{"compound": "Mo monomer on bare MgO(100)", "method": "transition-state theory on HSE06//r2SCAN+rVV10 with r2SCAN+rVV10's prefactor", "remark": "the same calculation in r2SCAN+rVV10 missed its lab check on barriers", "site-to-site jump frequency per path along the easiest direction at 25 °C [s⁻¹]": 3e+09, "site-to-site jump frequency per path along the easiest direction at 100 °C [s⁻¹]": 9.3e+09, "site-to-site jump frequency per path along the easiest direction at 250 °C [s⁻¹]": 3.4e+10}
{"compound": "the C11b MoSi2(110) / 3 atomic planes of N-terminated rock-salt TiN(111) / C11b MoSi2(110) junction", "system": "listed from the bottom up, matched at 3:7:3 surface cells, strained by up to 0.8%, each crystal's close-packed rows turned from the last one's by 19° then 19°", "method": "DFT (r2SCAN)", "remark": "an idealized interface", "interlayer separation d (TiN/upper MoSi2) [Å]": 1.66, "d_min(N-Si) between the TiN and the top MoSi2 [Å]": 1.82, "d_min(N-Mo) between the TiN and the top MoSi2 [Å]": 2.13, "d_min(Ti-Si) between the TiN and the top MoSi2 [Å]": 2.98, "d_min(Ti-Mo) between the TiN and the top MoSi2 [Å]": 2.75}
{"compound": "the gas-phase reaction YF → Y + F", "method": "a collision-limit estimate on PBE0-D3(BJ)", "remark": "not checked against measurements", "log10 k_∞ (s⁻¹), upper bound, 200 °C": -56.5, "log10 k_∞ (s⁻¹), upper bound, 300 °C": -43.9, "log10 k_∞ (s⁻¹), upper bound, 400 °C": -35.0}
{"compound": "perovskite-type SrTiO3", "system": "(110) film at -2% biaxial strain, space group Imm2, pseudocubic axes a ≤ b", "method": "DFT (PBEsol)", "remark": "not checked against measurements; functionals disagree on whether it's polar; the cell is polar, so this may be a frozen ferroelectric's response; omits the quantum motion that keeps real SrTiO3 non-polar", "formal-charge ionic polarization [μC/cm²]": 7.0}
{"compound": "first transition state in the aqueous cleavage of the Si-B bond of Si(OH)3-BH3⁻ (a cluster model of boron-doped silicon) by HF", "system": "3 further explicit waters, etchant at 1 mol/L, direct path with no adduct; at this point: H transfer", "method": "B3LYP-D4/C-PCM", "distance between the central Si and the leaving B [Å]": 2.000, "imaginary frequency magnitude [cm^-1]": 481}
{"compound": "Sr:ZrO2 in the antipolar Pbca phase, 6.25 cation% Sr, with compensating V_O on 3.12% of O sites", "system": "fully relaxed, single Zr30Sr2O62 SQS", "method": "r2SCAN+rVV10", "crystal volume per cation-sublattice site [Å^3]": 34.27}
{"compound": "pristine RuAl(110)", "system": "C atom (in C2H5; bonded to 3 H and C, and to Ru of the surface; one of 2 alike) of reacted GaEt3 (split into C2H5Ga (on Al and Ru) and 2 × C2H5 (on Ru)), adsorption density 1.00 nm⁻²", "method": "r2SCAN ΔSCF on r2SCAN+rVV10 geometries", "remark": "its lab check passed, but had no case like this; other products may be lower", "BE(C 1s) relative to the Fermi edge with single-line experimental calibration [eV]": 285.27}
{"compound": "otherwise bare Si(001)-2×1 with a single-atomic-layer Ge termination", "system": "reaction BH2* → BH* + H* (decomposition of an adsorbed fragment; the group's H moves to a surface Ge atom that is three or more bonds from its site, and its B atom bonds to a surface Ge atom that is bonded to its site) at the two atoms of one dimer (Ge-BH2 and Ge-H), 2.36 nm² simulation cell", "method": "HSE06-D3(BJ)//r2SCAN+rVV10", "remark": "not checked against measurements; the surface rearranged as it relaxed", "reaction energy (negative = exothermic) [eV]": 0.58, "ΔE_r to the product at the lowest-energy site found [eV]": -0.23}
{"compound": "monoclinic HfO2", "space_group": "P2_1/c", "system": "substitutional C impurity at the O site neighboring a substitutional Si impurity at the Hf site, charge +4, at a 3-fold site of O, C1 symmetry, local vibrational mode: the highest of 3, mainly a stretch of O-C", "method": "DFT (r2SCAN)", "remark": "its lab check passed, but had no case like this", "harmonic isotopic shift Δν relative to ¹²C on ¹³C labeling of the defect's C atom [cm^-1]": -36.9, "Δω_harm (¹⁶O → ¹⁸O at an O site 1.26 Å from the defect C) [cm^-1]": -30.2}
{"compound": "interstitial O in a stack of amorphous Al2O3 between W(110) electrodes with 6.2 more O per nm²", "system": "3.3 Å inside the electrode from interface 1, 8.8×10¹³ per cm²", "method": "hybrid DFT (HSE06)", "remark": "one site in one model; only its sign was checked against measurements", "electron barrier shift (positive for an increase in effective work function) [eV]": 0.00}
{"compound": "hexagonal HfB2", "space_group": "P6/mmm", "system": "Ru interstitial migration", "method": "RPBE on r2SCAN geometries", "remark": "not checked against measurements; may not be converged with the cell's size", "solution energy at the highest saddle point, relative to bulk Ru [eV]": 11.75}
{"compound": "α-quartz SiO2", "space_group": "P3221", "system": "Al on Si's site next to S on O's site, charge -1, atom: Al with 3 O at 1.71 to 1.73 Å and 1 S at 2.21 Å, part of the defect", "method": "HSE06 ΔSCF on r2SCAN geometries", "remark": "such values missed their lab check, which had only other elements", "ΔE_B(Al 2p) relative to Al_Si (q = -1) [eV]": 0.10}